Calculated properties

Calculations on BaMn2As2 (I4/mmm) (spins ferromagnetic) with rSCAN yield a total magnetic moment per atom of 1.4 μB/atom. Calculations on Ba$_3$ZrTi$_2$O$_9$ (Pmm2, No. 25) (P = 3 GPa) with r2SCAN yield an a-axis lattice constant of 4.056 Å, a length of lattice vector b of 12.04 Å, a unit-cell parameter c of 4.117 Å, a crystal density of 6.133 g cm⁻³, a mean NN distance of 2.119 Å and a shortest Ba nearest-neighbour distance of 2.791 Å. With PBEsol+D3(BJ), we obtain for PF$_5$ (pentafluorophosphorane) (P6$_3$/mmc, No. 194) (+6.75% [1$\bar{1}$00]/[0001] shear strain) a m$_e$* of 0.88 m_0. With EAM (force field), we obtain for hcp gold (+1.8% [1$\bar{1}$00]/[0001] shear strain) a lowest q = 0 optical phonon frequency ν$_{opt}$ (minus sign if imaginary) of 48.99 cm^-1. Calculations on LiBSe$_2$ (P3m1, No. 156) with SevenNet-l3i5 (machine-learned potential) yield a shear modulus (VRH average) of 13.02 GPa, a VRH Young's modulus of 35.85 GPa, a C$_{11}$ of 71.91 GPa, a C$_{12}$ of 49.84 GPa, a C$_{13}$ of 22.64 GPa and a C$_{33}$ of 102.3 GPa. Calculations on Ca2BiTaO6 (P4/mmm) with PBE yield a crystal density of 6.164 g cm⁻³, a mean NN distance of 2.227 Å, an a-axis lattice constant of 4.242 Å, a unit-cell parameter c of 8.472 Å and a mean Ca-site bond distance (CN = 12) of 3.003 Å. With GFN1-xTB (tight binding), we obtain for In5GaP6 (P3m1) (+0.75% uniaxial strain along [0001]) a volume per atom of 26 Å³/atom. With r2SCAN, we obtain for thiospinel Sc$_2$MnS$_4$ a total magnetic moment per atom of 0.7 μB/atom.